First-principles data

compound & symmetry & functional & result \\
\hline
La2Y2Si2O & I4/mmm & DFT-r2SCAN & ε2 at 0.5 eV excluding the intraband (Drude) term 28; ε2 at 0.75 eV excluding the intraband (Drude) term 18; ε2 at 1 eV excluding the intraband (Drude) term 16; ε2 at 1.25 eV excluding the intraband (Drude) term 14; ε2 at 1.5 eV excluding the intraband (Drude) term 16; ε2 at 2 eV excluding the intraband (Drude) term 14 \\
Ti3Ta & No. 63 & DFT-r2SCAN & ε2 at 3 eV excluding the intraband (Drude) term 19; ε2 at 5 eV excluding the intraband (Drude) term 9.4 \\
LiMgPtSn & No. 216 & DFT-r2SCAN & ε2 at 3 eV excluding the intraband (Drude) term 13; ε2 at 5 eV excluding the intraband (Drude) term 7.1 \\
CaIn15Sn4 & No. 123 & DFT-r2SCAN & ε2 at 0.5 eV excluding the intraband (Drude) term 225; ε2 at 0.75 eV excluding the intraband (Drude) term 118; ε2 at 1 eV excluding the intraband (Drude) term 72; ε2 at 1.25 eV excluding the intraband (Drude) term 48; ε2 at 1.5 eV excluding the intraband (Drude) term 39; ε2 at 2 eV excluding the intraband (Drude) term 20 \\
Ba2CuZn6Al & R-3m & DFT-r2SCAN & ε2 at 0.5 eV excluding the intraband (Drude) term 88; ε2 at 0.75 eV excluding the intraband (Drude) term 57; ε2 at 1 eV excluding the intraband (Drude) term 36; ε2 at 1.25 eV excluding the intraband (Drude) term 30; ε2 at 1.5 eV excluding the intraband (Drude) term 32; ε2 at 2 eV excluding the intraband (Drude) term 20 \\
SrBiPtO6 & No. 149 & DFT-r2SCAN & ε2 at 3 eV excluding the intraband (Drude) term 1.4; ε2 at 5 eV excluding the intraband (Drude) term 6.0 \\
Ti2Pd2Sn & No. 166 & DFT-r2SCAN & ε2 at 3 eV excluding the intraband (Drude) term 14; ε2 at 5 eV excluding the intraband (Drude) term 9.3 \\
Ba4RhAuZn2 & No. 187 & r2SCAN+rVV10 & ε2 at 3 eV excluding the intraband (Drude) term 5.4; ε2 at 5 eV excluding the intraband (Drude) term 2.9 \\
MgGa3 & Pmm2 & DFT-r2SCAN & ε2 at 3 eV excluding the intraband (Drude) term 7.0; ε2 at 5 eV excluding the intraband (Drude) term 1.4 \\
ScRuAl & Pnma & DFT-r2SCAN & ε2 at 0.5 eV excluding the intraband (Drude) term 54; ε2 at 0.75 eV excluding the intraband (Drude) term 39; ε2 at 1 eV excluding the intraband (Drude) term 40; ε2 at 1.25 eV excluding the intraband (Drude) term 32; ε2 at 1.5 eV excluding the intraband (Drude) term 29; ε2 at 2 eV excluding the intraband (Drude) term 22 \\
TaCrGaC & No. 186 & DFT-r2SCAN & ε2 at 0.5 eV excluding the intraband (Drude) term 55; ε2 at 0.75 eV excluding the intraband (Drude) term 41; ε2 at 1 eV excluding the intraband (Drude) term 40; ε2 at 1.25 eV excluding the intraband (Drude) term 29; ε2 at 1.5 eV excluding the intraband (Drude) term 26; ε2 at 2 eV excluding the intraband (Drude) term 21 \\
LaPdAs2 & Cmcm & DFT-r2SCAN & ε2 at 0.5 eV excluding the intraband (Drude) term 33; ε2 at 0.75 eV excluding the intraband (Drude) term 20; ε2 at 1 eV excluding the intraband (Drude) term 17; ε2 at 1.25 eV excluding the intraband (Drude) term 15; ε2 at 1.5 eV excluding the intraband (Drude) term 13; ε2 at 2 eV excluding the intraband (Drude) term 16 \\
Ca2Pt2Zn3Ga & Cm & DFT-r2SCAN & ε2 at 3 eV excluding the intraband (Drude) term 9.1; ε2 at 5 eV excluding the intraband (Drude) term 3.6 \\
Hf2RhGa3 & No. 8 & DFT-r2SCAN & ε2 at 0.5 eV excluding the intraband (Drude) term 82; ε2 at 0.75 eV excluding the intraband (Drude) term 43; ε2 at 1 eV excluding the intraband (Drude) term 38; ε2 at 1.25 eV excluding the intraband (Drude) term 28; ε2 at 1.5 eV excluding the intraband (Drude) term 21; ε2 at 2 eV excluding the intraband (Drude) term 19 \\
ordered Au2Ga0.5Al0.5 & No. 123 & DFT-r2SCAN & ε2 at 3 eV excluding the intraband (Drude) term 12; ε2 at 5 eV excluding the intraband (Drude) term 4.6 \\
Ti3Ga2Al3 & No. 47 & DFT-r2SCAN & ε2 at 3 eV excluding the intraband (Drude) term 14; ε2 at 5 eV excluding the intraband (Drude) term 15 \\